DFT results

Ni2ScTaO6 (space group R3) / r2SCAN+U / mean phonon frequency (Ni): 216 cm-1 / mean phonon frequency (Sc): 282 cm-1 / mean phonon frequency (Ta): 171 cm-1 / mean phonon frequency (O): 449 cm-1
ScAsO$_3$ (space group C2/c, #15) / DFT-r2SCAN / mean phonon frequency (Sc): 267 cm-1 / mean phonon frequency (As): 231 cm-1 / mean phonon frequency (O): 428 cm-1
ZnCoAl$_4$O$_8$ (space group F$\bar{4}$3m, #216) / r2SCAN+U / mean phonon frequency (Zn): 205 cm-1 / mean phonon frequency (Co): 233 cm-1 / mean phonon frequency (Al): 429 cm-1 / mean phonon frequency (O): 522 cm-1
SrCa$_3$S$_4$ (space group Cmmm, #65) / DFT-r2SCAN / mean phonon frequency (Sr): 132 cm-1 / mean phonon frequency (Ca): 179 cm-1 / mean phonon frequency (S): 211 cm-1
In$_2$SbP (space group I$\bar{4}$2d, #122) / r2SCAN+rVV10 / mean phonon frequency (In): 117 cm-1 / mean phonon frequency (Sb): 126 cm-1 / mean phonon frequency (P): 281 cm-1
TiTaO$_4$ (space group I4$_1$md, #109) / r2SCAN+U / mean phonon frequency (Ti): 275 cm-1 / mean phonon frequency (Ta): 164 cm-1 / mean phonon frequency (O): 446 cm-1
monoclinic potassium chlorate / DFT-r2SCAN / mean phonon frequency (K): 118 cm-1 / mean phonon frequency (Cl): 480 cm-1 / mean phonon frequency (O): 410 cm-1
Mg$_2$NiNb$_2$O$_8$ (space group C2/c, #15) / r2SCAN+U / mean phonon frequency (Mg): 336 cm-1 / mean phonon frequency (Ni): 207 cm-1 / mean phonon frequency (Nb): 257 cm-1 / mean phonon frequency (O): 454 cm-1
BaNiNpS$_3$ (space group Cmcm, #63) / DFT-r2SCAN / mean phonon frequency (Ba): 85 cm-1 / mean phonon frequency (Ni): 139 cm-1 / mean phonon frequency (Np): 103 cm-1 / mean phonon frequency (S): 236 cm-1
TmTl3 (space group Pm-3m) / DFT-r2SCAN / mean phonon frequency (Tm): 69 cm-1 / mean phonon frequency (Tl): 64 cm-1
hexagonal neodymium phosphate / DFT-r2SCAN / mean phonon frequency (Nd): 140 cm-1 / mean phonon frequency (P): 650 cm-1 / mean phonon frequency (O): 501 cm-1
Nb$_5$Ge$_3$B (space group P6$_3$/mcm, #193) / DFT-r2SCAN / mean phonon frequency (Nb): 188 cm-1 / mean phonon frequency (Ge): 197 cm-1 / mean phonon frequency (B): 526 cm-1
SnV$_4$O$_{12}$ (space group C2, #5) / DFT-r2SCAN / mean phonon frequency (Sn): 191 cm-1 / mean phonon frequency (V): 403 cm-1 / mean phonon frequency (O): 436 cm-1
BaAu$_2$SiSe$_4$ (space group I222, #23) / r2SCAN+rVV10 / mean phonon frequency (Ba): 67 cm-1 / mean phonon frequency (Au): 73 cm-1 / mean phonon frequency (Si): 358 cm-1 / mean phonon frequency (Se): 149 cm-1
EuCrTeO6 (space group P-31c) / DFT-r2SCAN / mean phonon frequency (Eu): 114 cm-1 / mean phonon frequency (Cr): 321 cm-1 / mean phonon frequency (Te): 248 cm-1 / mean phonon frequency (O): 447 cm-1
Fe$_2$TaTe$_3$ (space group P2$_1$/m, #11) / r2SCAN+rVV10 / mean phonon frequency (Fe): 194 cm-1 / mean phonon frequency (Ta): 114 cm-1 / mean phonon frequency (Te): 119 cm-1